La3Ir2Al4 (C2/m) was studied in r2SCAN, where its Al 3p orbital occupancy per atom equals 2.0 and its band center ε_3p − E_F of occupied Al states equals -2.45 eV. NiS6F2 (C2/m, #12) was studied in r2SCAN with spin–orbit coupling, where its valence-band spin splitting equals 0.00 meV, its coefficient α of the SOC-induced valence-band spin splitting equals 0.00 eV Å, its conduction band spin-splitting energy equals 0.00 meV and its k-linear conduction-band spin-splitting coefficient equals 0.00 eV Å.